DFT results

According to HSE06 on r2SCAN geometries, an O atom (bonded to 1 In, 1 Ga and 2 Zn; 3.06 Å from the defect) at an O vacancy (charge 0; the missing O was bonded to 2 In and 1 Ga; nearest metals In at 1.9 Å, In at 2.0 Å, Ga at 2.9 Å, Zn at 3.9 Å and Zn at 4.0 Å) in low-density a-InGaZnO₄ (ρ = 5.53 g/cm³) (remark: such values missed their lab check; a learned potential made the glass) has a ¹⁷O quadrupole coupling C_Q (eQV_zz/h) of 1.65 MHz.